amorphous In-Ga oxide (In:Ga = 1:1), In atom (bonded to 5 O; 2.87 Å from the defect) at an O vacancy (charge 0; the missing O was bonded to 2 In and 2 Ga; nearest metals In at 2.0 Å, Ga at 2.0 Å, Ga at 2.4 Å, In at 2.9 Å and In at 3.4 Å) | r2SCAN meta-GGA (remark: such values missed their lab check, which had only other elements; a learned potential made the glass; the sign means little, as η is near 1) | ¹¹⁵In nuclear quadrupole coupling constant (C_Q): 222 MHz | η_Q: 0.95
amorphous In-Zn oxide (In:Zn = 5:1), In atom (bonded to 5 O; 2.80 Å from the defect) at interstitial H (charge -1; as a hydroxyl; nearest metals Zn at 2.5 Å, Zn at 2.6 Å, In at 2.7 Å, In at 2.7 Å and In at 2.8 Å) | LAK on r2SCAN geometries (remark: such values missed their lab check, which had only other elements; a learned potential made the glass; it may ionize in a larger cell; metals trap two of the electrons, and in HSE06 such forms are almost never as stable as charge +1) | ¹¹⁵In nuclear quadrupole coupling constant (C_Q): -302 MHz
amorphous mixed oxide of indium, gallium and zinc in the atomic proportions 2:1:3, In atom (with a share of the trapped electrons; neighbours O at 2.16, 2.20, 2.25 and 2.29 Å; nearest metal Ga at 2.70 Å; 5.56 Å from the defect) at an O vacancy holding one H (charge -1; as H on metal; the missing O was bonded to 2 In, 1 Ga and 1 Zn; nearest metals In at 2.0 Å, In at 2.2 Å, Zn at 2.5 Å, Ga at 3.0 Å and Zn at 3.1 Å) | HSE06 on r2SCAN geometries (remark: such values missed their lab check, which had only other elements; a learned potential made the glass; metals trap two of the electrons, and in HSE06 such forms are almost never as stable as charge +1; the sign means little, as η is near 1) | ¹¹⁵In nuclear quadrupole coupling constant (C_Q): 251 MHz | η_Q: 0.99
amorphous mixed oxide of indium, gallium and zinc in the atomic proportions 1:2:1, In atom (bonded to 6 O; 2.66 Å from the defect) at an O vacancy with two H 2.2 and 4.7 Å away (charge +2; as one H on metal and a hydroxyl; the missing O was bonded to 2 In, 1 Ga and 1 Zn; the metals nearest to the vacant site are Zn at 2.0 Å, Ga at 2.1 Å, In at 2.5 Å, In at 2.9 Å and Ga at 3.2 Å) | HSE06 on r2SCAN geometries (remark: such values missed their lab check, which had only other elements; a learned potential made the glass) | ¹¹⁵In nuclear quadrupole coupling constant (C_Q): 171 MHz
amorphous indium zinc oxide with an atomic In:Zn ratio of 1:5, In atom (bonded to 6 O at 2.13 to 2.23 Å), sample 3, generated by quenching, no defect introduced | LAK on r2SCAN geometries (remark: such values missed their lab check, which had only other elements; a learned potential made the glass) | ¹¹⁵In nuclear quadrupole coupling constant (C_Q): 96 MHz
amorphous In-Ga-Zn oxide (In:Ga:Zn = 1:4:1), In atom (bonded to 6 O; 2.91 Å from the defect) at interstitial H (charge -1; as H on metal; nearest metals Ga at 1.5 Å, Ga at 2.6 Å, Ga at 2.6 Å, In at 2.9 Å and Zn at 3.2 Å) | LAK on r2SCAN geometries (remark: such values missed their lab check, which had only other elements; a learned potential made the glass; usually not the lowest form at this charge; includes a lasting rearrangement of the glass) | ¹¹⁵In nuclear quadrupole coupling constant (C_Q): -131 MHz
amorphous mixed oxide of indium, gallium and zinc in the atomic proportions 10:1:1, In atom (bonded to 6 O; 3.95 Å from the defect) at an O vacancy holding two H (charge 0; as two H on metals; the missing O was bonded to 2 In and 1 Ga; nearest metals In at 1.8 Å, In at 2.1 Å, Ga at 2.9 Å, In at 3.2 Å and In at 3.5 Å) | r2SCAN meta-GGA (remark: such values missed their lab check, which had only other elements; a learned potential made the glass) | ¹¹⁵In nuclear quadrupole coupling constant (C_Q): -166 MHz | η_Q: 0.43
amorphous indium zinc oxide with an atomic In:Zn ratio of 1:2, In atom (bonded to 5 O; 2.68 Å from the defect) (the higher in coupling of 2 such) at interstitial H (charge -1; as a hydroxyl; nearest metals Zn at 2.5 Å, Zn at 2.6 Å, Zn at 2.6 Å, In at 2.7 Å and In at 2.7 Å) | r2SCAN meta-GGA (remark: such values missed their lab check, which had only other elements; a learned potential made the glass; it may ionize in a larger cell; metals trap two of the electrons, and in HSE06 such forms are almost never as stable as charge +1; includes a lasting rearrangement of the glass) | ¹¹⁵In nuclear quadrupole coupling constant (C_Q): 471 MHz | η_Q: 0.39
amorphous mixed oxide of indium, gallium and zinc in the atomic proportions 5:1:3, In atom (bonded to 6 O; to 5 O without the defect; 2.47 Å from the defect) at an O vacancy (charge +2; the missing O was bonded to 2 In and 1 Ga; nearest metals In at 1.4 Å, In at 2.5 Å, Zn at 2.9 Å, Ga at 3.0 Å and Zn at 3.3 Å) | r2SCAN meta-GGA (remark: such values missed their lab check, which had only other elements; a learned potential made the glass; includes a lasting rearrangement of the glass) | ¹¹⁵In nuclear quadrupole coupling constant (C_Q): 163 MHz | η_Q: 0.84
amorphous indium gallium oxide with an atomic In:Ga ratio of 2:1, In atom (bonded to 7 O; 2.80 Å from the defect) at interstitial H (charge +1; as a hydroxyl; nearest metals In at 2.3 Å, In at 2.5 Å, In at 2.8 Å, In at 2.8 Å and In at 2.8 Å) | HSE06 on r2SCAN geometries (remark: such values missed their lab check, which had only other elements; a learned potential made the glass) | ¹¹⁵In nuclear quadrupole coupling constant (C_Q): 255 MHz
In2O3 in the amorphous phase, In atom (bonded to 7 O; 3.65 Å from the defect) at an O vacancy with one H 2.1 Å away (charge -1; as H on metal; the missing O was bonded to 3 In; the metals nearest to the vacant site are In at 1.6 Å, In at 1.8 Å, In at 2.1 Å, In at 3.6 Å and In at 3.8 Å) | LAK on r2SCAN geometries (remark: such values missed their lab check, which had only other elements; a learned potential made the glass; it may ionize in a larger cell; metals trap two of the electrons, and in HSE06 such forms are almost never as stable as charge +1) | ¹¹⁵In nuclear quadrupole coupling constant (C_Q): 104 MHz
amorphous indium gallium oxide with an atomic In:Ga ratio of 3:1, In atom (bonded to 6 O; 3.33 Å from the defect) at interstitial H (charge -1; as H on metal; nearest metals In at 1.8 Å, In at 1.9 Å, In at 2.9 Å, In at 3.2 Å and In at 3.3 Å) | HSE06 on r2SCAN geometries (remark: such values missed their lab check, which had only other elements; a learned potential made the glass; usually not the lowest form at this charge) | ¹¹⁵In nuclear quadrupole coupling constant (C_Q): 129 MHz
amorphous mixed oxide of indium, gallium and zinc in the atomic proportions 5:1:6, In atom (bonded to 5 O; to 6 O without the defect; 3.47 Å from the defect) at interstitial H (charge +1; as a hydroxyl; nearest metals Ga at 2.4 Å, In at 2.6 Å, Zn at 2.9 Å, In at 3.1 Å and In at 3.2 Å) | HSE06 on r2SCAN geometries (remark: such values missed their lab check, which had only other elements; a learned potential made the glass) | ¹¹⁵In nuclear quadrupole coupling constant (C_Q): 195 MHz
amorphous mixed oxide of indium, gallium and zinc in the atomic proportions 3:1:1, In atom (bonded to 6 O; 2.31 Å from the defect) at an O vacancy holding one H (charge -1; as H on metal; the missing O was bonded to 2 In and 1 Ga; nearest metals In at 2.0 Å, Ga at 2.2 Å, In at 2.3 Å, In at 3.4 Å and Ga at 3.6 Å) | LAK on r2SCAN geometries (remark: such values missed their lab check, which had only other elements; a learned potential made the glass; metals trap two of the electrons, and in HSE06 such forms are almost never as stable as charge +1; the sign means little, as η is near 1) | ¹¹⁵In nuclear quadrupole coupling constant (C_Q): -235 MHz
amorphous indium zinc oxide with an atomic In:Zn ratio of 1:1, In atom (with a share of the trapped electrons; neighbours O at 2.16, 2.18, 2.23, 2.24 and 2.25 Å; nearest metal Zn at 2.92 Å; 1.94 Å from the defect) at an O vacancy with one H 3.4 Å away (charge -1; as H on metal; the missing O was bonded to 3 In and 1 Zn; the metals nearest to the vacant site are Zn at 1.6 Å, In at 1.9 Å, In at 1.9 Å, In at 2.8 Å and In at 3.4 Å) | HSE06 on r2SCAN geometries (remark: such values missed their lab check, which had only other elements; a learned potential made the glass; it may ionize in a larger cell; metals trap two of the electrons, and in HSE06 such forms are almost never as stable as charge +1; the sign means little, as η is near 1) | ¹¹⁵In nuclear quadrupole coupling constant (C_Q): 60 MHz | η_Q: 0.98
amorphous In-Zn oxide (In:Zn = 2:1), In atom (bonded to 6 O; 3.89 Å from the defect) at an O vacancy holding one H (charge +1; as H on metal; the missing O was bonded to 2 In and 2 Zn; nearest metals Zn at 2.2 Å, Zn at 2.3 Å, In at 2.3 Å, In at 2.6 Å and In at 3.0 Å) | LAK on r2SCAN geometries (remark: such values missed their lab check, which had only other elements; a learned potential made the glass) | ¹¹⁵In nuclear quadrupole coupling constant (C_Q): 159 MHz
a-InGaZnO4 (cooling rate 270 K/ps), In atom (bonded to 6 O; 2.79 Å from the defect) at an O vacancy (charge +2; the missing O was bonded to 1 In and 2 Ga; nearest metals Ga at 2.0 Å, In at 2.1 Å, In at 2.8 Å, Ga at 3.0 Å and Ga at 3.1 Å) | LAK on r2SCAN geometries (remark: such values missed their lab check, which had only other elements; a learned potential made the glass) | ¹¹⁵In nuclear quadrupole coupling constant (C_Q): 53 MHz
amorphous indium gallium oxide with an atomic In:Ga ratio of 1:2, In atom (bonded to 5 O; 3.45 Å from the defect) at interstitial H (charge -1; as H on metal; nearest metals In at 1.8 Å, Ga at 2.3 Å, Ga at 2.5 Å, In at 3.0 Å and In at 3.1 Å) | LAK on r2SCAN geometries (remark: such values missed their lab check, which had only other elements; a learned potential made the glass; usually not the lowest form at this charge) | ¹¹⁵In nuclear quadrupole coupling constant (C_Q): 326 MHz
amorphous mixed oxide of indium, gallium and zinc in the atomic proportions 4:1:1, In atom (bonded to 4 O and 1 H; to 6 O without the defect; 2.02 Å from the defect) at an O vacancy holding one H (charge -1; as H on metal; the missing O was bonded to 4 In; nearest metals In at 1.8 Å, In at 2.1 Å, In at 2.5 Å, In at 2.5 Å and Ga at 3.4 Å) | r2SCAN meta-GGA (remark: such values missed their lab check, which had only other elements; a learned potential made the glass; it may ionize in a larger cell; metals trap two of the electrons, and in HSE06 such forms are almost never as stable as charge +1; the sign means little, as η is near 1) | ¹¹⁵In nuclear quadrupole coupling constant (C_Q): -128 MHz | η_Q: 0.95
amorphous mixed oxide of indium, gallium and zinc in the atomic proportions 2:1:1, In atom (bonded to 6 O; 3.80 Å from the defect) at an O vacancy with one H 2.3 Å away (charge -1; as H on metal; the missing O was bonded to 1 In and 2 Ga; the metals nearest to the vacant site are Ga at 1.7 Å, In at 1.7 Å, Ga at 2.2 Å, Zn at 3.2 Å and In at 3.2 Å) | r2SCAN meta-GGA (remark: such values missed their lab check, which had only other elements; a learned potential made the glass; it may ionize in a larger cell; metals trap two of the electrons, and in HSE06 such forms are almost never as stable as charge +1) | ¹¹⁵In nuclear quadrupole coupling constant (C_Q): -104 MHz | η_Q: 0.36
amorphous mixed oxide of indium, gallium and zinc in the atomic proportions 3:2:1, In atom (with a share of the trapped electrons; neighbours O at 2.17, 2.19, 2.19 and 2.36 Å; nearest metal In at 2.88 Å; 2.01 Å from the defect) at an O vacancy holding one H (charge -1; as H on metal; the missing O was bonded to 3 In; nearest metals In at 1.9 Å, In at 2.0 Å, In at 2.4 Å, In at 3.0 Å and Ga at 3.5 Å) | HSE06 on r2SCAN geometries (remark: such values missed their lab check, which had only other elements; a learned potential made the glass; metals trap two of the electrons, and in HSE06 such forms are almost never as stable as charge +1) | ¹¹⁵In nuclear quadrupole coupling constant (C_Q): -254 MHz | η_Q: 0.71
amorphous indium zinc oxide with an atomic In:Zn ratio of 1:3, In atom (bonded to 5 O and 1 H; to 5 O without the defect; 1.95 Å from the defect) at interstitial H (charge -1; as H on metal; nearest metals Zn at 1.6 Å, In at 1.9 Å, Zn at 2.4 Å, Zn at 3.1 Å and Zn at 3.4 Å) | LAK on r2SCAN geometries (remark: such values missed their lab check, which had only other elements; a learned potential made the glass; usually not the lowest form at this charge) | ¹¹⁵In nuclear quadrupole coupling constant (C_Q): -119 MHz
amorphous In-Ga oxide (In:Ga = 1:5), In atom (with a share of the trapped electrons; neighbours O at 2.11, 2.18, 2.22 and 2.47 Å; nearest metal Ga at 2.68 Å; 3.66 Å from the defect) at interstitial H (charge -1; as a hydroxyl; nearest metals Ga at 2.2 Å, Ga at 2.3 Å, Ga at 2.3 Å, Ga at 2.6 Å and Ga at 2.7 Å) | LAK on r2SCAN geometries (remark: such values missed their lab check, which had only other elements; a learned potential made the glass; metals trap two of the electrons, and in HSE06 such forms are almost never as stable as charge +1; includes a lasting rearrangement of the glass) | ¹¹⁵In nuclear quadrupole coupling constant (C_Q): -283 MHz | η_Q: 0.59
amorphous In-Ga-Zn oxide (In:Ga:Zn = 2:1:2), In atom (bonded to 5 O; 3.68 Å from the defect) at an O vacancy holding one H (charge -1; as H on metal; the missing O was bonded to 2 In and 1 Ga; nearest metals Ga at 1.6 Å, In at 1.6 Å, In at 2.8 Å, Ga at 3.2 Å and Zn at 3.5 Å) | r2SCAN meta-GGA (remark: such values missed their lab check, which had only other elements; a learned potential made the glass; it may ionize in a larger cell; metals trap two of the electrons, and in HSE06 such forms are almost never as stable as charge +1) | ¹¹⁵In nuclear quadrupole coupling constant (C_Q): -382 MHz | η_Q: 0.15